DFT results

At the DFT-r2SCAN level, Sc5GeS4 (I4/m) shows a bulk modulus of 98 GPa.